r²SCAN molecular dynamics gives the recoil ejection of SiF from the surface of Si(100)-(2×1):Cl surface (one Cl per dimer atom) after substitution of F for Cl at 6.8 sites/nm² (SiF with 3 Si-Si bonds to the surface given 8.553 eV of translational energy straight out along the normal, its Si starting 1.51 Å under the highest atom, single run in a 1.18 nm² cell at 0 K) a largest displacement of any substrate atom when the SiF fragment breaks free of the surface of 1.26 Å.